Calculated properties

MgPb2S3(0 0 1) surface (space group Immm, #71), 12.2-Å-thick slab by HSE06 => ionization potential (IP) 4.92 eV
Fe3GaAl (space group R-3m) by PBEsol => enthalpy of formation -0.16 eV atom⁻¹
Ti2TaMoCo12 (space group Fmm2) by PET-OMat-S (machine-learned potential) => average volume per atom 11.7 Å³ per atom
La3ScZn4 (space group P4/mmm, #123), neutral Zn_La (12-fold site), 32-atom supercell, elemental reference states by OFR2 (remark: doubtful: it includes the strain energy of another functional's geometry) => formation energy E_f 0.66 eV